Calculated properties

| Crystal | Space group | Case | Theory | Remark | Result |
|---|---|---|---|---|---|
| Mg5InSb4 | Cm | - | r²SCAN | - | density ρ 4.44 g/cm3; ΔE vs. competing phases 61 meV per atom; cohesive energy of the solid 2.51 eV per atom; N(E$_{F}$) 0.12 per eV per atom |
| Cd$_{2}$Zn$_{2}$(SH)S$_{3}$Br | P2$_{1}$/m | - | HSE06 | - | calculated smallest direct gap 2.87 eV; calculated band gap including spin-orbit coupling 2.85 eV |
| magnesium vanadium oxide MgV$_{2}$O$_{6}$ | P$\bar{3}$1m | - | r²SCAN | - | density ρ 4.06 g/cm3; cohesive energy of the solid 5.69 eV per atom |
| zinc tin telluride Zn$_{19}$SnTe$_{20}$ | P$\bar{4}$ | spin-paired calculation | r2SCAN+rVV10 | - | E$_{f}$ -0.48 eV per atom |
| intermetallic LaSc$_{8}$Mg$_{23}$(0 0 1) surface | P4/mmm | - | r²SCAN | - | specific surface energy 0.98 J/m^2 |
| MgHf$_{7}$C$_{4}$N$_{4}$ | R3m | - | LDA | - | density ρ 12.42 g/cm3; ΔE vs. competing phases 59 meV per atom; N(E$_{F}$) 0.14 per eV per atom |
| Li13CuZr7N14 | P3 | neutral N vacancy | r²SCAN | - | total magnetic moment difference (cell with one vacancy minus perfect cell) 0.00 μ_B |
| In6Se7 | P21/m | (101) surface | r2SCAN+rVV10 | - | specific surface energy 0.42 J/m^2 |
| potassium titanium oxide K$_{2}$Ti$_{2}$O$_{5}$ | C2/m | - | r2SCAN+rVV10 | - | E$_{f}$ -2.95 eV per atom |
| Re$_{3}$Si$_{4}$Te$_{3}$(1 1 1) surface | Im$\bar{3}$m | - | r2SCAN+rVV10 | - | specific surface energy 1.17 J/m^2 |
| GdV3O6 | Pnma | - | r²SCAN | the magnetic order is undecided | magnetic moment 0.00 Bohr magnetons per atom |
| thallium gold sulfide TlAuS$_{2}$ | P4bm | - | HSE06 | - | magnetic moment 0.00 Bohr magnetons per atom |
| vanadium cobalt phosphide VCoP | P$\bar{6}$2m | - | r²SCAN | - | E$_{f}$ -0.80 eV per atom |
| barium actinium aluminum oxide Ba$_{2}$AcAlO$_{5}$ | I4/mcm | - | HSE06 | - | E$_{f}$ -2.98 eV per atom |
| Bi5InO6(NO3)4F2 | P2 | - | optB86b-vdW | - | E$_{f}$ -1.06 eV per atom |
| praseodymium titanium oxide Pr$_{2}$Ti$_{3}$O$_{9}$ | Imma | - | r²SCAN | 4f moments left out | magnetic moment 0.00 Bohr magnetons per atom |
| CsY3Zr5N9 | P3m1 | - | r2SCAN+rVV10 | - | atomic volume 13.9 Å³ per atom |
| TaGeSi | P4/nmm | - | r²SCAN | - | magnetic moment 0.00 Bohr magnetons per atom |
| thallium rhenium technetium oxide TlReTcO$_{8}$ | P$\bar{1}$ | - | r2SCAN+rVV10 | - | atomic volume 16.3 Å³ per atom |
| tin molybdenum oxide SnMo$_{2}$O$_{8}$ | P$\bar{3}$m1 | - | r²SCAN | - | density ρ 4.08 g/cm3; ΔE vs. competing phases 35 meV per atom; cohesive energy of the solid 5.37 eV per atom |
| potassium calcium tantalum oxide KCa$_{2}$Ta$_{3}$O$_{10}$ | P$\bar{1}$ | - | r²SCAN | - | shear modulus of elasticity 52 GPa; E-modulus 130 GPa |
| Sr$_{2}$P$_{2}$S$_{6}$ | P2$_{1}$/c | - | r2SCAN+rVV10 | - | magnetic moment 0.00 Bohr magnetons per atom |
| hafnium titanium oxide HfTiO$_{4}$ | P$\bar{1}$ | - | r²SCAN | - | energy of the self-trapped hole level above the valence band maximum 1.58 eV; self-trapping energy of the hole polaron 0.49 eV |
| intermetallic Mg$_{7}$Pt$_{8}$Tl | I4/mmm | - | r²SCAN | - | density ρ 12.68 g/cm3; cohesive energy of the solid 4.51 eV per atom; N(E$_{F}$) 0.192 per eV per atom |